Crystal	Case	Theory	Remark	Change in E_ads with respect to the pristine surface (positive = less strongly bound) [eV]
BH2 adsorbate on Ir(211) precovered with acetylacetonate (acac) at an areal density of 1.6 nm⁻²	1.82 nm² cell, acac: acetylacetonate	RPBE//rev-vdW-DF2	the same calculation in rev-vdW-DF2 missed its lab check on clean surfaces; the layer rearranges into a lower form than its reference; an adsorbed state may be short-lived; the search may have missed a lower arrangement of the layer; the clean surface's cell may differ in width	0.12
AlH3(N(CH3)3) adsorbed on Rh(111) precovered with 11.9 Al per nm²	in-plane cell area 1.01 nm²	r2SCAN+rVV10//rev-vdW-DF2	the same calculation in rev-vdW-DF2 missed its lab check on clean surfaces; it may split as it lands; the search may have missed a lower arrangement of the layer; the slab's lower magnetic state isn't used	2.54
SiH2Cl2 adsorbed on Si-terminated TaSi2(10-12) precovered with 3.9 N(CH3)2 per nm²	1.53 nm² cell	r2SCAN+rVV10//rev-vdW-DF2	the same calculation in rev-vdW-DF2 missed its lab check on clean surfaces; an adsorbed state may be short-lived; it may split as it lands; it binds differently on the clean surface	0.53
Mo(PF3)6 adsorbate on a tetragonal MoSi2(112) slab with Si termination and a pre-existing Mo adlayer of 19.4 atoms nm⁻²	in-plane cell area 1.65 nm²	rev-vdW-DF2	this method missed its lab check on clean surfaces; it binds differently on the clean surface	-0.25